## In substituting for Zn at the 180° domain wall on (21-30) in wurtzite ZnO, IDB*-type boundary kinked every 2½ cells, advancing by displacement of its kinks, defect in the +1 charge state, 89 Å² of wall per defect
r2SCAN+rVV10 results
remark: not checked against measurements; uncorrected for its images' field, which can attract the wall
defect binding energy at the domain wall, where positive values favor binding: 0.034 eV
absolute difference in defect energy between the two domains: 0.000 eV

## Mg in place of Ti at the 180° domain wall on (100) in tetragonal BaTiO3, with a and b clamped to SrTiO3, charge -2, defect at (0.5, 0.5, 0.5) of the non-polar parent's cell, one defect per 65 Å² of wall
PBEsol on r2SCAN+rVV10 geometries results
remark: not checked against measurements; the defect partly reverses its neighbours; uncorrected for its images' field, which can attract the wall
defect binding energy at the domain wall, where positive values favor binding: 0.034 eV
absolute difference in defect energy between the two domains: 0.000 eV